1. HfO2:Si in the polar orthorhombic phase at 6.25% cation substitution, the dopants filling adjacent (010) cation planes in turn, σ = 0, Hf30Si2O64 cell, uniform +P → tetragonal → −P switching: PBEsol (remark: the same calculation in r2SCAN+rVV10 missed its lab check; real films switch at far lower fields) intrinsic coercive field from the maximum slope of the switching path, forward 8.1 MV/cm, intrinsic coercive field from max. dE/dP along the path, backward switching 7.9 MV/cm
2. nitrogen incorporated in place of oxygen in an amorphous In-Zn-O network (In-to-Zn ratio of 1 to 5), charge 0, with N bonded to Zn at 1.94 Å, Zn at 1.98 Å, Zn at 2.02 Å, Zn at 2.02 Å: r2SCAN (remark: a learned potential made the glass) net Bader charge of that nitrogen atom -1.23 e
3. bare (-111) surface of monoclinic HfO2, surface Hf atom (bonded to 6 O, and to O of the adsorbate; 0.8 Å below the adsorbate-free surface's top heavy atom; one of 2 alike) beside reacted hexafluoroacetylacetone (enol) (split into C5HF6O2 (on Hf) and H (on O)), 0.76 nm⁻² coverage: r²SCAN+rVV10 (remark: other products may be lower) length of the shortest hafnium–oxygen bond 1.98 angstrom, largest bond length d(Hf–O) 2.32 angstrom, d(Hf–O_ads) 2.20 angstrom
4. the aqueous oxidation of the Si-Si bond of Si(BH3⁻)(SiH3)(OH)-SiH3 (a cluster model of silicon with boron) by H2O2, 3 further explicit waters, etchant at 1 mol/L, one-step oxidation: B3LYP-D4/C-PCM (remark: this method missed its lab check) G(top) − G(bottom) at 25 °C for the two points that set the ωB97M-V barrier 108.1 kJ mol⁻¹
5. 3C-GaP, substitutional N impurity at the P site (NP), under the most favourable growth conditions for the dopant, Δμ_N = -1.3 eV and Δμ_P = -1.05 eV relative to the elemental phases: r²SCAN with HSE06 band edges (remark: not checked against measurements) formation energy in the 0 charge state with the Fermi level at the valence band maximum 1.41 eV, formation energy for E_F in the middle of the band gap 1.41 eV
6. Σ3 (110) twist grain boundary in fluorite CoSi2: PBEsol (remark: not checked against measurements; may include another fault beside the boundary; a lower structure may exist) separation work 3.28 J/m^2
7. gaseous TiCl3(acac)⁻, doublet, anion of: (acetylacetonato)trichlorotitanium: ωB97X-D3(BJ) highest Hirshfeld spin population among the chlorine atoms 0.04, Hirshfeld spin population on the acetylacetonato ligand 0.04
8. Si-doped monoclinic Hf0.5Zr0.5O2 (P21/c) with 6.25% of cation sites substituted, coherent with the (001) plane of the polar phase at +2% biaxial strain, in its own most stable orientation, one SQS supercell (Hf15Zr15Si2O64): r²SCAN+rVV10 (remark: not checked against measurements) one third of the trace of the static dielectric tensor at fixed strain 18.1, static permittivity normal to the film at fixed strain, with its long axis in the film's plane and its twofold axis in the film's plane 20.1, average high-frequency dielectric constant ε_∞ 4.62, ε_min^S (static, smallest principal value) 15.6, intermediate principal clamped static permittivity ε^S 18.5, highest principal component of the static clamped-strain permittivity 20.4
9. Ti(NH3)Cl3 adsorbed on N/Ti-terminated TiN(100): r²SCAN+rVV10//rev-vdW-DF2 (remark: the same calculation in rev-vdW-DF2 missed its lab check) formation energy w.r.t. Ti(s) + HCl(g) + NH3(g) + H2(g) -7.80 eV
10. O at the Σ3(110) twist GB in bcc Mo, interstitial, 4.75 solute atoms/nm²: LAK + Landauer transport (remark: the same calculation in r2SCAN missed its lab check on pure metals' clean boundaries; may not be converged) segregation-induced change in GB specific resistance 0.475 fΩ m², ASR (area-specific resistance) 1.27 fΩ m², 1 − T̄ (T̄ = mean electron transmission probability) 58.5 %, specific Landauer conductance (per unit area) 0.4616 ×10¹⁵ S/m²
11. interstitial C at the asymmetric 64° grain boundary (8 -9 1 12)/(3 2 -5 -18) in hcp Ru, site ranked 101 of 106 from the most stable by a learned potential, 0.8 solute atoms per nm²: r2SCAN (remark: not checked against measurements) segregation energy E_seg, referenced to the lowest-energy site in bulk Ru (negative means segregation is favorable) 0.72 eV
12. the gas-phase ion-pair formation e⁻ + InEt2Cl → InEtCl⁻ + C2H5⁺ + e⁻: B2GP-PLYP-D3(BJ)//ωB97X-D3(BJ) (remark: not checked against measurements) E_th (thermochemical, 0 K) 8.39 eV
13. HfZrO4 (Pc), oxygen–hafnium divacancy (VO–VHf), polar orthorhombic phase, Hf and Zr in alternate (001) planes, charge -2, on the O site with 2 Hf at 2.04 to 2.13 Å and 1 Zr at 2.17 Å, atom: Zr with 6 O at 2.00 to 2.19 Å, 2.3 Å from the defect: r2SCAN ground-state Bader charge of Zr 2.63 e, defect-induced change in the Bader charge on zirconium -0.04 e
14. extra lanthanum atom in organosilicate glass (SiCOH) in which every Si bears one methyl group, +2 charge state, Fermi level at the middle of the gap, averaged over supercells using the most stable site in each: DD-PBE0 on r²SCAN geometries (remark: not checked against measurements; the glass is a bond-switching model) E_sol (ref. free La atom) -3.69 eV
15. amorphous Si2N2O, reaction Si-N + NH3 → Si-NH2 + H-N of one molecule with one Si-N bond, at one 1.87 Å bond picked for a low product, with the attacked Si bonded to 1 O and 3 N, and the leaving N to 3 Si at angles of 89° and 153° to the bond: r²SCAN+rVV10 (remark: this method missed its lab check on reaction energies; a learned potential made the glass) ΔG_r (T = 25 °C, p_i = 1 bar for every gas) -0.57 eV, ΔG_r (T = 400 °C, p_i = 1 bar for every gas) 0.06 eV, ΔG_r (T = 900 °C, p_i = 1 bar for every gas) 0.85 eV
16. gas-phase abstraction Pt(MeCp)(CH3)3 + OH → Pt(cyclo[C(CH2)CHCHCHCH])(CH3)3 + H2O: ωB97X-D3(BJ) ΔS_r(T = 298 K, P = 1 bar) 1.1 J/(mol K), zero-point energy correction to the reaction enthalpy -2.0 kJ mol⁻¹
17. an extra Cu atom in amorphous Zn2SiO4, charge +1, mean over cells: r2SCAN (remark: not checked against measurements; a learned potential made the glass) migration energy barrier to a distance of 10 Å, referenced to the lowest site 1.42 eV
18. a-SiO2 on a-InGaZnO4 (model 2), Si atom (bonded to 3 O at 1.63 to 1.64 Å and 1 N at 1.70 Å; bonded to the added N; 5.7 Å into the amorphous SiO2 from the interface) at an O vacancy with added NH (charge 0; 6.3 Å into the amorphous SiO2 from the interface) in a stack: r²SCAN ΔSCF on HSE06 geometries (remark: atoms' shifts narrowly missed their lab check; one small model of the interface; the frozen core made Si's shifts 12% too large in test molecules) Si 2p core-level shift relative to the same atom in the defect-free structure -0.40 eV
19. wurtzite GaN (P63mc), interstitial Cl atom (Cl_i): DD-RSH-CAM (remark: a lower state may be missing; this method missed its lab check) max. stable charge state q 1 e, minimum stable charge state -1 e
20. Si–C bond cleavage in the SiC or SiCO cluster model Si(CH2SiH3)2F-CH2SiH3 by F⁻ in aqueous solution, 3 added explicit waters, c(etchant) = 1 mol/L, along the associative path: ωB97M-V/C-PCM//B3LYP-D4 (remark: this method missed its lab check) Gibbs free energy barrier at 25 °C (largest rise from the reactants or any preceding minimum) 153.6 kJ mol⁻¹, log10 of the per-bond transition state theory rate in s⁻¹ at 25 °C in 1 M etchant -14.1
21. O2_i molecule in a-In-Ga-Zn-O at an In:Ga:Zn atomic ratio of 2:1:3, at a void-edge site hosting molecular O2 (S = 1) at q = 0, neither O coordinated to a metal: r2SCAN (remark: a learned potential made the glass; not checked against measurements, and a related check on crystals missed; one site in one model; in a larger cell the conduction band may take its electrons) (0/-1) defect level below the bottom of the conduction band -0.05 eV, (-1/-2) defect level below the bottom of the conduction band 0.41 eV
22. octafluorocyclobutane adsorbed on bare θ-TaN(0001), ending in Ta, coverage 1.12 per nm², reacted: split into C4F6 (unbound) and 2 × F (on Ta), 2 C-F bonds opened: vdW-DF2 (remark: the same calculation in r2SCAN+rVV10 missed its lab check; the surface is metastable, as it has a lower form; other products may be lower) energy change on reactive adsorption of the gas-phase molecule (negative if exothermic) -5.23 eV
23. rock-salt MgO, substitutional F impurity at the O site (FO), 1E20 defects/cc, defect charge +1, free-carrier scattering off: r²SCAN + T-matrix and Boltzmann transport (remark: this method missed its lab check on dopants that give free carriers; the defect's scattering is probably a little low) lattice thermal conductivity reduction at 300 K 8.4 %, 1/κ_defective − 1/κ_pristine at 300 K 1.7 m K/kW
24. otherwise clean Ge(001) surface in its 2×1 reconstruction under −1.5% in-plane strain, reaction SiH2* → SiH* + H* (decomposition of an adsorbed fragment; the group's H moves to a surface Ge atom that is two bonds from its site) bridging the two atoms of one dimer (Ge and Ge), slab model with a 2.48 nm² lateral cell: rev-vdW-DF2//r²SCAN+rVV10 (remark: not checked against measurements) reaction energy (ΔE_rxn) 0.25 eV
25. gaseous TiO(OH), name: hydroxooxotitanium: binary-encounter-Bethe (BEB) theory on Hartree-Fock orbitals with an ωB97M-V threshold (remark: not checked against measurements; its ionization threshold is unsure; Hartree-Fock's electronic state may differ from DFT's) electron-impact TICS at 8 eV 0.00466 Å², electron-impact TICS at 10 eV 0.135 Å², electron-impact TICS at 12 eV 0.327 Å², electron-impact TICS at 15 eV 1.21 Å², electron-impact TICS at 20 eV 2.70 Å², electron-impact TICS at 30 eV 4.72 Å²
26. cubic diamond (C), interstitial Ga atom (Ga_i), most stable configuration on the diffusion path: HSE06 (remark: a rival form or path lies close; the same calculation in r2SCAN missed its lab check) lowest principal value of the force dipole tensor at defect charge q = +1, Fermi level at the top of the valence band (positive when it dilates the crystal) 38.8 eV, middle principal elastic dipole moment at charge +1, Fermi level at VBM (sign convention: positive expands the crystal) 53.8 eV, elastic dipole tensor, max. principal value (q = +1, E_F at VBM, > 0 for expansion) 82.9 eV
27. amorphous Ga2O3, O atom (bonded to 3 Ga; 3.63 Å from the defect) at an O vacancy (charge 0; the missing O was bonded to 3 Ga; nearest metals Ga at 1.7 Å, Ga at 1.9 Å, Ga at 3.1 Å, Ga at 3.2 Å and Ga at 3.7 Å): r2SCAN (remark: such values missed their lab check; a learned potential made the glass; includes a lasting rearrangement of the glass) ¹⁷O QCC (C_Q) 5.93 MHz, asymmetry parameter of the nuclear quadrupole interaction 0.37
28. the reaction CH2NH2* → CH2NH* + H* on Si-terminated Mo3Si(110): harmonic transition-state theory on RPBE//rev-vdW-DF2 log₁₀ of the forward rate constant k_f (s⁻¹) at 200 °C 0.3, log₁₀ of the forward rate constant k_f (s⁻¹) at 300 °C 2.5, log₁₀ of the forward rate constant k_f (s⁻¹) at 400 °C 4.0, log10 of the reverse reaction rate per site in s⁻¹ at unit coverages and 300 °C 6.6
29. wurtzite GaN with 16.7% Ca and 16.7% Sn on the cation sublattice, unstressed, disorder represented by a single Ga32Ca8Sn8N48 quasirandom cell: PBEsol (remark: not checked against measurements) lattice parameter a 3.332 angstrom, c-axis lattice parameter 5.359 angstrom
30. gas-phase dissociative ionization e⁻ + YH(NHMe)2 → YH(NHMe)⁺ + NHMe + 2 e⁻: r²SCAN-D4//ωB97X-D3(BJ) (remark: not checked against measurements) E_th (thermochemical, 0 K) 9.32 eV
31. a-SiO2 surface, OH coverage 4.1 nm⁻², etch step (*O)2Si(OH)2 + HF(g) → (*O)SiF(OH)2 + *OH (HF breaking the Si-O back bond, with a neighbouring group of the surface as the proton's relay), at one SiO₄ unit with initial-state Si–O distances of 1.60, 1.63, 1.64 and 1.64 Å, lateral cell area 1.45 nm²: r²SCAN+rVV10 (remark: one patch of a glass that a learned potential made; one site of one small amorphous model; the surface is metastable, as it has a lower form) net Bader charge on the reacting Si atom at the saddle point 3.35 e, net Bader charge on the reacting F atom at the saddle point -0.86 e
32. a-InGaZnO (In:Ga:Zn = 4:2:3), In atom (bonded to 4 O; to 5 O without the defect; 3.84 Å from the defect) at an O vacancy holding one H (charge +1; as H on metal; the missing O was bonded to 1 In, 1 Ga and 2 Zn; nearest metals Ga at 1.7 Å, Zn at 2.1 Å, In at 2.5 Å, Zn at 2.8 Å and Zn at 3.5 Å): r2SCAN (remark: such values missed their lab check, which had only other elements; a learned potential made the glass) C_Q(¹¹⁵In) 268 MHz, asymmetry parameter of the nuclear quadrupole interaction 0.70